Simulation summary

triclinic SrS<sub>4</sub>O<sub>13</sub> (P1, No. 1) by DFT-HSE06 => calculated band gap 7.21 eV